First-principles data

## YNiPb (No. 62)
r2SCAN meta-GGA results
bulk modulus K: 91 GPa

## Ba$_{2}$CrOsO$_{6}$ (No. 187)
r2SCAN+U results
heat of formation: -2.4 eV atom⁻¹